When BaSc2F8 (space group C2/m) is calculated with r2SCAN, the mean surface energy of the equilibrium shape is 0.487 J/m², the share of the equilibrium shape on its main form of face is 26 %, the flatness of the equilibrium shape is 1.07, the elongation of the equilibrium shape is 1.21, the sphericity of the equilibrium shape is 0.93 and the formation energy of a 5 nm particle is -4.204 eV per atom.
We ran r2SCAN+rVV10 on I2Lu2S (space group P-3m1, #164) and found that its mean surface energy of the equilibrium shape is 0.30 J/m², its share of the equilibrium shape on its main form of face is 61 %, its flatness of the equilibrium shape is 4.293, its elongation of the equilibrium shape is 1, its sphericity of the equilibrium shape is 0.67 and its formation energy of a 5 nm particle is -1.600 eV per atom.
We ran LDA on C6Ti5V (space group C2/m, #12) and found that its mean surface energy of the equilibrium shape is 1.92 J/m², its flatness of the equilibrium shape is 1, its elongation of the equilibrium shape is 1, its sphericity of the equilibrium shape is 0.81 and its formation energy of a 5 nm particle is -0.707 eV per atom.
When ErIrP (space group Pnma) is calculated with r2SCAN, the mean surface energy of the equilibrium shape is 1.28 J/m², the flatness of the equilibrium shape is 1.138, the elongation of the equilibrium shape is 1.05, the sphericity of the equilibrium shape is 0.94 and the formation energy of a 5 nm particle is -1.106 eV per atom.
We ran r2SCAN on AlCY (space group Cmcm, #63) and found that its mean surface energy of the equilibrium shape is 1.04 J/m², its share of the equilibrium shape on its main form of face is 74 %, its flatness of the equilibrium shape is 1.029, its elongation of the equilibrium shape is 1.43, its sphericity of the equilibrium shape is 0.87 and its formation energy of a 5 nm particle is -0.168 eV per atom.
When CoFe6Ge (space group I4/mmm, #139) is calculated with r2SCAN, the mean surface energy of the equilibrium shape is 2.22 J/m², the flatness of the equilibrium shape is 1.04, the elongation of the equilibrium shape is 1, the sphericity of the equilibrium shape is 0.96 and the formation energy of a 5 nm particle is 0.139 eV per atom.
We ran PBEsol on C2NbZr (space group R-3m, #166) and found that its mean surface energy of the equilibrium shape is 1.70 J/m², its share of the equilibrium shape on its main form of face is 100 %, its flatness of the equilibrium shape is 1, its elongation of the equilibrium shape is 1, its sphericity of the equilibrium shape is 0.81 and its formation energy of a 5 nm particle is -0.611 eV per atom.
We ran r2SCAN on YHf2B6 (space group P6/mmm) and found that its mean surface energy of the equilibrium shape is 2.80 J/m², its flatness of the equilibrium shape is 1.092, its elongation of the equilibrium shape is 1, its sphericity of the equilibrium shape is 0.95 and its formation energy of a 5 nm particle is -0.704 eV per atom.
When MnP-type PtSi is calculated with r2SCAN, the mean surface energy of the equilibrium shape is 1.34 J/m², the share of the equilibrium shape on its main form of face is 25 %, the flatness of the equilibrium shape is 1.12, the elongation of the equilibrium shape is 1.07, the sphericity of the equilibrium shape is 0.95 and the formation energy of a 5 nm particle is -0.530 eV per atom.
We ran PBEsol on Co7Ni2 (space group P-31m, #162) and found that its mean surface energy of the equilibrium shape is 2.618 J/m², its flatness of the equilibrium shape is 1.03, its elongation of the equilibrium shape is 1, its sphericity of the equilibrium shape is 0.93 and its formation energy of a 5 nm particle is 0.225 eV per atom.
We ran r2SCAN on SnZr3 (space group Pm-3m, #221) and found that its mean surface energy of the equilibrium shape is 1.497 J/m², its flatness of the equilibrium shape is 1, its elongation of the equilibrium shape is 1, its sphericity of the equilibrium shape is 0.93 and its formation energy of a 5 nm particle is -0.123 eV per atom.
We ran r2SCAN+rVV10 on InSiS3 (space group R-3) and found that its mean surface energy of the equilibrium shape is 0.31 J/m², its share of the equilibrium shape on its main form of face is 61 %, its flatness of the equilibrium shape is 3.94, its elongation of the equilibrium shape is 1, its sphericity of the equilibrium shape is 0.70 and its formation energy of a 5 nm particle is -0.667 eV per atom.
We ran r2SCAN on Cu2GeNi4Si (space group P4/mmm, #123) and found that its mean surface energy of the equilibrium shape is 1.61 J/m², its flatness of the equilibrium shape is 1.07, its elongation of the equilibrium shape is 1, its sphericity of the equilibrium shape is 0.91 and its formation energy of a 5 nm particle is -0.084 eV per atom.
We ran r2SCAN+rVV10 on MgCuAl3 (space group Pmma) and found that its mean surface energy of the equilibrium shape is 1.22 J/m², its flatness of the equilibrium shape is 1.06, its elongation of the equilibrium shape is 1.01, its sphericity of the equilibrium shape is 0.95 and its formation energy of a 5 nm particle is 0.041 eV per atom.
We ran r2SCAN on Fe2Ni3 (space group Cmmm, #65) and found that its mean surface energy of the equilibrium shape is 2.435 J/m², its flatness of the equilibrium shape is 1.01, its elongation of the equilibrium shape is 1.01, its sphericity of the equilibrium shape is 0.95 and its formation energy of a 5 nm particle is 0.099 eV per atom.
We ran PBEsol on CoDySn (space group Pnma, #62) and found that its mean surface energy of the equilibrium shape is 1.33 J/m², its share of the equilibrium shape on its main form of face is 37 %, its flatness of the equilibrium shape is 1.046, its elongation of the equilibrium shape is 1.19, its sphericity of the equilibrium shape is 0.94 and its formation energy of a 5 nm particle is -0.330 eV per atom.